AuCuIn2Se4 (I-4, #82) by HSE06 → formation enthalpy -0.50 eV atom⁻¹
Y6AlGaN2 (Fm-3m) by r2SCAN+SOC → volume per atom 21.5 Å³ per atom
Zr4InGa (C2/m) by PET-OMat-S (machine-learned potential) (remark: without LO-TO splitting) → highest phonon wavenumber at q = 0 (without LO–TO splitting) 194 1/cm
Sr2Al2Si2P3N3 (P1) by vdW-DF3-opt1 (remark: doubtful: it includes the strain energy of another functional's geometry) → formation enthalpy -1.00 eV atom⁻¹
As3Cd3GaIn2S3 (Cm, #8) by BEEF-vdW (remark: doubtful: the gap is so narrow that the bands may be inverted) → directionally averaged hole effective mass (harmonic mean) 0.071 m₀
AsB4N2P (P3m1, #156), applied [11-20]–[0001] shear of +0.75% by PBEsol (remark: without LO-TO splitting) → highest phonon wavenumber at q = 0 (without LO–TO splitting) 988 1/cm
CoTi3 (Immm, #71), applied [100]–[001] shear of +4.5% by r2SCAN → lowest zone-centre optic mode frequency (negative when imaginary) 141.6 1/cm
MgCdSeTe (R3m), at 1 GPa by r2SCAN → relative volume change -2.174 %